Q: What does DFT-PBEsol give for the band of the antisymmetric Ge-H stretch of GeH2 bonded to Ge and Si (one mode per cell) at the reacting site after the step Ge2H6(g) → Ge2H5* + H* (at neighbouring atoms of two dimers in one row (bare Si and bare Si)) on clean Si(001)-2×1 (2.4 nm² cell) (remark: the product may have lower forms)?
A: The average interatomic distance in the bonds that stretch is 1.535 Å.

Q: What does r²SCAN+rVV10 give for the band of the antisymmetric C-H stretch of CH2 bonded to two C (mixed with the antisymmetric C-H stretch of CH2 bonded to C and Si; one mode per cell) at the reacting site after the step O-H* + Si(nPr)(OMe)3 → O-Si(nPr)(OMe)2* + MeOH on a-SiO2 terminated by OH at an areal density of 4.1 nm⁻² (1.5 nm² cell) (remark: one small patch, and a learned potential made the glass; the product may have lower forms)?
A: The average interatomic distance in the bonds that stretch is 1.096 Å, the axial component of the bond's Cartesian interatomic force constant is 28.9 eV/Å² and the contribution of the assigned motion to the band is 59 %.

Task: estimate the rev-vdW-DF2 result for the band of the symmetric Mo-Cl stretch of Cl bonded to Mo (one mode per cell) at the reacting site after the step N-H* + MoCl5 → N-MoCl4* + HCl on β-Si3N4(0001) with 6.0 NH2/nm² and 6.0 NH/nm² (1.5 nm² cell) (remark: the product may have lower forms).
Answer: average interatomic distance in the bonds that stretch 2.355 Å